DFT results

crystal; symmetry; case; method; result; measured
NbNi; #123; -; HISS; elastic modulus C44 109.1 GPa; -
TaNbN2; #36; -; HSE06 hybrid DFT; theoretical energy gap 0.00 eV; -
CaInCl3; #63; -; r2SCAN meta-GGA; E_f -2.04 eV atom⁻¹; -
AgGaS2 (silver gallium sulfide); #9; -; PET-OMAD-S (machine-learned potential); "GH 20.49 GPa; Hill Young's modulus EH 55.91 GPa; Hill-averaged Poisson ratio 0.364; polycrystalline longitudinal sound velocity 4.474 km/s; shear sound speed (polycrystalline) 2.069 km/s; ΘD (elastic) 251.7 K"; AgGaS2 (I-42d): shear modulus 19 GPa, Young's modulus 52 GPa, Poisson's ratio 0.37, Debye temperature 255 K (single crystal)
RbCs4AuP2; #166; -; DFT (PBEsol); E_f -0.33 eV atom⁻¹; -
HgAlSBr; #8; same cell size and shape as HgAlSeBr; DD-r2SCANH; theoretical direct gap Eg,dir 3.623 eV; -
LiCdAs; P63mc; -; TASK; electron effective mass 0.07 m0; -
Ta3NbMo2; #123; -; DFT (PBEsol); "wavenumber of the lowest-lying optical phonon at the Brillouin zone centre (negative if imaginary) 60.13 cm⁻¹; e-ph resistivity at 300 K (I ∥ ab) 10.08 μΩ cm; e-ph resistivity at 300 K (I ∥ c) 15.47 μΩ cm; e-ph coupling constant 0.618; electronic mean free path ℓ at 300 K 6.396 nm"; -
BeAt2; #15; -; PET-MAD-S 1.6+D3(BJ) (machine-learned potential); V/N 35.8 Å³/atom; -
SrLiZn2Ga; Imm2; -; DFT-LDA; DOS near EF (about ±0.2 eV) 0.528 states/eV per atom; -
MgCdZn2TeS3; #8; -; PBEsol+D3(BJ); orientationally averaged effective hole mass (harmonic average) 0.303 m0; -
LaInGe; #156; -; r2SCAN meta-GGA; "calculated density 6.625 g/cc; average nearest-neighbor distance 2.858 Å; a 4.429 Å; lattice parameter c 4.815 Å; average La-site bond length (12 nearest neighbors) 3.532 Å"; -